Calculations on itsiite (Ba2CaSi4B2O14) with r2SCAN yield a quadrupole coupling size (Ca) of 3.36 MHz, a highest NQR line (Ca) of 0.719 MHz, a field gradient Vzz (Si) of -2.92 ×10²¹ V/m², a field gradient's asymmetry (Si) of 0.66, a field gradient Vzz (B) of 0.33 ×10²¹ V/m² and a field gradient's asymmetry (B) of 0.61.

With r2SCAN+rVV10, we obtain for Tl2Cd3Br8 (space group C2/m, no. 12) an energy of formation of -0.99 eV per atom.

With r2SCAN, we obtain for AgPtO3 (space group Fd-3m, no. 227) a net moment of 0.20 μB per atom.

With r2SCAN, we obtain for Na3PtF7 (space group Cm, no. 8) a volume of 13.6 Å³ per atom.